Calculated properties

According to B3LYP-D4/C-PCM with no outer waters, the aqueous [Ti(H3SiO4)(OH)5]²⁻ ion (octahedral, singlet, ligand bound by 1 O, protonated at O ×3; ligand, in any protonation state: silicate) has an O-H bond distance (most positive H) of 0.968 Å, a zero-point vibrational energy (ZPVE) of 292.6 kJ mol⁻¹ and a ligancy of Ti of 6.
According to B3LYP-D4/C-PCM with no outer waters, aqueous [Sb(OH)4]⁻ (seesaw, singlet) has an O-H bond distance (most positive H) of 0.971 Å, a zero-point vibrational energy (ZPVE) of 130.6 kJ mol⁻¹ and a ligancy of Sb of 4.
At the B3LYP-D4/C-PCM with no outer waters level, [Fe(C2H2O2S)(H2O)4]⁺ dissolved in water (octahedral, sextet, ligand bound by 1 carboxyl O and 1 thiol S; ligand, in any protonation state: thioglycolate) (remark: a ligand is largely a radical, so the oxidation state is only formal) shows an O-H bond distance (most positive H) of 0.972 Å, a zero-point vibrational energy (ZPVE) of 368.6 kJ mol⁻¹ and a ligancy of Fe of 6.
According to B3LYP-D4/C-PCM with no outer waters, aqueous-phase [PdCl3(H2O)]− (singlet square-planar complex) has an O-H bond distance (most positive H) of 0.974 Å, a zero-point vibrational energy (ZPVE) of 73.8 kJ mol⁻¹ and a ligancy of Pd of 4.
According to B3LYP-D4/C-PCM with no outer waters, aqueous [BaCl(H2O)7]⁺ (distorted dodecahedral, singlet) has an O-H bond distance (most positive H) of 0.970 Å, a zero-point vibrational energy (ZPVE) of 426.6 kJ mol⁻¹ and a ligancy of Ba of 8.
At the B3LYP-D4/C-PCM with no outer waters level, aqueous-phase [Ce(C2H6O7P2)(H2O)7]2+ (tricapped trigonal prismatic, singlet, ligand bound by 2 phosphoryl O, protonated at alcohol O and phosphoryl O ×2; ligand, in any protonation state: 1-hydroxyethane-1,1-diphosphonate) shows an O-H bond distance (most positive H) of 0.974 Å, a zero-point vibrational energy (ZPVE) of 733.3 kJ mol⁻¹ and a ligancy of Ce of 9.
At the B3LYP-D4/C-PCM with no outer waters level, [ZrCl(OH)2(H2O)3]⁺ dissolved in water (distorted octahedral singlet complex) shows an O-H bond distance (most positive H) of 0.972 Å, a zero-point vibrational energy (ZPVE) of 254.7 kJ mol⁻¹ and a ligancy of Zr of 6.
According to B3LYP-D4/C-PCM with no outer waters, the [Cd(OH)2(H2O)3] species in an aqueous medium (distorted square pyramidal, S = 0) has an O-H bond distance (most positive H) of 0.971 Å, a zero-point vibrational energy (ZPVE) of 245.7 kJ mol⁻¹ and a ligancy of Cd of 5.
At the B3LYP-D4/C-PCM with no outer waters level, the aqueous [Zn(C2H4O7P2)(H2O)3]²⁻ ion (distorted trigonal bipyramidal, singlet, ligand bound by 2 phosphoryl O, protonated at alcohol O; ligand, in any protonation state: 1-hydroxyethane-1,1-diphosphonate) shows an O-H bond distance (most positive H) of 0.971 Å, a zero-point vibrational energy (ZPVE) of 418.5 kJ mol⁻¹ and a ligancy of Zn of 5.
At the B3LYP-D4/C-PCM with no outer waters level, aqueous-phase [Zr(C6H6O7)(H2O)5]2+ (square antiprismatic, singlet, ligand bound by 1 alcohol O and 2 carboxyl O, protonated at carboxyl O ×2; ligand, in any protonation state: citrate) shows an O-H bond distance (most positive H) of 0.972 Å, a zero-point vibrational energy (ZPVE) of 669.4 kJ mol⁻¹ and a ligancy of Zr of 8.
According to B3LYP-D4/C-PCM with no outer waters, the [Ru(OH)4(H2O)2] species in an aqueous medium (octahedral structure, 2S + 1 = 3) has an O-H bond distance (most positive H) of 0.972 Å, a zero-point vibrational energy (ZPVE) of 272.6 kJ mol⁻¹ and a ligancy of Ru of 6.
According to B3LYP-D4/C-PCM with no outer waters, the aqueous [TiO(C2O4)(OH)2]²⁻ ion (distorted square pyramidal, singlet, ligand bound by 2 carboxyl O; ligand, in any protonation state: oxalate) has an O-H bond distance (most positive H) of 0.968 Å, a zero-point vibrational energy (ZPVE) of 140.9 kJ mol⁻¹ and a ligancy of Ti of 5.
According to B3LYP-D4/C-PCM with no outer waters, [FeF2(H2O)4]⁺ dissolved in water (octahedral, spin multiplicity 6) has an O-H bond distance (most positive H) of 0.973 Å, a zero-point vibrational energy (ZPVE) of 268.7 kJ mol⁻¹ and a ligancy of Fe of 6.
According to B3LYP-D4/C-PCM with no outer waters, the [Ni(C7H4O3)(H2O)4] species in an aqueous medium (octahedral, triplet, ligand bound by 1 carboxyl O and 1 phenolic O; ligand, in any protonation state: salicylate) has an O-H bond distance (most positive H) of 0.971 Å, a zero-point vibrational energy (ZPVE) of 511.0 kJ mol⁻¹ and a ligancy of Ni of 6.
According to B3LYP-D4/C-PCM with no outer waters, the [WOF4(H2O)] species in an aqueous medium (distorted octahedral singlet complex) has an O-H bond distance (most positive H) of 0.973 Å, a zero-point vibrational energy (ZPVE) of 95.4 kJ mol⁻¹ and a ligancy of W of 6.
According to B3LYP-D4/C-PCM with no outer waters, the [Pb(SO4)(H2O)3] species in an aqueous medium (distorted seesaw, singlet, ligand bound by 1 sulfuryl O; ligand, in any protonation state: sulfate) has an O-H bond distance (most positive H) of 0.971 Å, a zero-point vibrational energy (ZPVE) of 239.0 kJ mol⁻¹ and a ligancy of Pb of 4.